DFT results

V_Si (q = 0) (site 1 of 2) in Pt2GeSi (Pmc21, no. 26) (32-site supercell, all Δμ = 0 relative to the elemental phases) was studied in DFT-r2SCAN, where its formation enthalpy equals 1.03 eV.
V_Ge (q = 0) (site 3 of 4) in Ge4Bi3InTe10 (Pm, no. 6) (36-site supercell, all Δμ = 0 relative to the elemental phases) was studied in DFT-HSE06 (remark: doubtful: it includes the strain energy of another functional's geometry), where its formation enthalpy equals 0.96 eV.
In_Bi (q = 0) in In9SnBi2 (P4/mmm, no. 123) (24-site supercell, all Δμ = 0 relative to the elemental phases) was studied in DFT-r2SCAN (remark: doubtful: the cells may differ in a second way, such as a distortion that only some of them made, so their differences needn't come from the stated change), where its formation enthalpy equals -0.34 eV.
A neutral Cu-on-Ir antisite in Ba2IrCu (R3m) (28-atom cell, from the pure elements) was studied in optB88-vdW (remark: doubtful: it includes the strain energy of another functional's geometry), where its formation enthalpy equals 0.34 eV.
V_N (q = 0) in PdNi3N (C2/m, no. 12) (30-site supercell, all Δμ = 0 relative to the elemental phases) was studied in DFT-PBEsol, where its formation enthalpy equals 0.30 eV.
V_Ti (q = 0) (10-fold site) in Ti2PtNiSi2 (R3m, no. 160) (24-site supercell, all Δμ = 0 relative to the elemental phases) was studied in DFT-PBEsol, where its formation enthalpy equals 4.49 eV.
A neutral O interstitial in Cd3Sn3WO12 (R3) (38-atom cell, from the pure elements) was studied in DFT-HSE06, where its formation enthalpy equals 1.07 eV.
A neutral Ge-on-Co antisite in TiRuCoGe (F-43m) (32-atom cell, from the pure elements) was studied in DFT-PBEsol, where its formation enthalpy equals 2.14 eV.
Be_Cu (q = 0) in BeCu2Cl4 (I-42m, no. 121) (35-site supercell, all Δμ = 0 relative to the elemental phases) was studied in DFT-PBEsol, where its formation enthalpy equals 0.97 eV.
Se_Pd (q = 0) (12-fold site) in Pd5SnSe (P4/mmm, no. 123) (28-site supercell, all Δμ = 0 relative to the elemental phases) was studied in r2SCAN+rVV10, where its formation enthalpy equals 1.51 eV.
A neutral Cu vacancy (site 2 of 4) in Cu9ZnGa2 (P4/mmm) (48-atom cell, from the pure elements) was studied in PET-OMat-S (machine-learned potential), where its formation enthalpy equals 0.67 eV.
H_i (q = 0) in SnGe2STe2 (Pm, no. 6) (24-site supercell, all Δμ = 0 relative to the elemental phases) was studied in DFT (LDA) (remark: doubtful: it includes the strain energy of another functional's geometry), where its formation enthalpy equals 0.96 eV.